DFT results

According to DFT (r2SCAN), orthorhombic ordered InSbSe1.5Te1.5 [Imm2, orthorhombic] (-1% uniaxial strain along [001]) (remark: doubtful) has a DOS within ~0.2 eV of E_F of 0.349 states/eV per atom.
According to DFT (LDA), Be5Sc [P6/mmm] (-0.5% biaxial strain in the (0001) plane) has a DOS within ~0.2 eV of E_F of 0.284 states/eV per atom, a ΔE vs. the undeformed cell of 0.445 meV/atom and a mean in-plane stress σ_∥ (positive = tensile) of -1.355 GPa.
According to GFN1-xTB (tight binding), an atomically thin sheet of NbMoS3Se (+1.5% uniaxial strain along a shortest lattice vector, other dimensions held) has a DOS within ~0.2 eV of E_F of 0.838 states/eV per atom, a ΔE vs. the undeformed cell of 1.702 meV/atom and a 2D uniaxial stress σ (positive in tension) of 1.005 N/m.
According to DFT-PBEsol, tetragonal HfCoNiSi2 (hafnium cobalt nickel silicide) [I-4m2, tetragonal] (-1.2% biaxial strain in the (001) plane) has a DOS within ~0.2 eV of E_F of 0.705 states/eV per atom, a ΔE vs. the undeformed cell of 3.119 meV/atom and a mean in-plane stress σ_∥ (positive = tensile) of -3.256 GPa.
At the SCAN level, cubic Mg-In compound MgIn3 [Pm-3m, cubic] (remark: doubtful: it includes the strain energy of another functional's geometry) shows an E_form of -0.10 eV atom⁻¹.
At the DFT (r2SCAN) level, orthorhombic ordered In0.5Al0.25Ga0.25P0.75As0.25 [Amm2, orthorhombic] shows an E_form of -0.46 eV atom⁻¹.
At the DFT (LDA) level, tetragonal SiTi [I-4m2, tetragonal] shows a DOS within ~0.2 eV of E_F of 0.405 states/eV per atom and a Fermi velocity averaged over the Fermi surface of 3.942 10⁵ m/s.
According to DFT-PBEsol, tetragonal Mn-Fe-Co-Ni compound MnFeCo3Ni3 [P4mm, tetragonal] (+2.25% biaxial strain in the (001) plane) has an ε_⊥ (normal to the (001) plane) of -2.486 %.
At the DFT-PBEsol level, rhombohedral GaB4N3P2 [R3m, rhombohedral] shows a volume per atom of 9.3 A^3/atom.
At the DFT-PBE level, an atomically thin sheet of ordered GeS0.5Se0.5 (+1% biaxial strain in its plane) shows a mean nearest-neighbor separation of 2.471 Å, a vertical height h between the lowest and highest atoms of 2.624 Å, a smallest first-neighbour distance of selenium of 2.547 Å and a first-shell Se bond distance (max.) of 2.634 Å.
At the revPBE level, trigonal VMoN2 (vanadium molybdenum nitride) [P-3m1, trigonal] shows a volume per atom of 9.5 A^3/atom.
According to PET-OMat-S (machine-learned potential), cubic ordered Sn0.125Si0.375Ge0.5 [P-43m, cubic] has a Vickers hardness (empirical model) of 6.595 GPa, a polycrystalline longitudinal sound velocity of 5.301 km/s, an aggregate shear-wave velocity V_S of 3.181 km/s and a θ_D from the mean sound velocity of 364.6 K.
At the DFT-PBE level, ferroelectric LiNbO3 [R3c] (-0.5% uniaxial strain along [1-100]) (remark: doubtful) shows a m_e* of 1.14 m_0.
According to CHGNet 0.3.0 (machine-learned potential), hexagonal ordered Mg0.5Zn0.5 [P6_3/mmc, hexagonal] (+2% biaxial strain in the (0001) plane) has a ΔE vs. the undeformed cell of 1.931 meV/atom and a mean in-plane stress σ_∥ (positive = tensile) of 0.841 GPa.
According to PBE+U, hexagonal Mn4BO7 [P6_3, hexagonal] has an E_form of -2.13 eV atom⁻¹.
At the DFT-PBEsol level, monoclinic ordered PbSnS1.2Te0.8 [Cm, monoclinic] (-2.4% biaxial strain in the (100) plane) shows a volume per atom of 26.9 A^3/atom.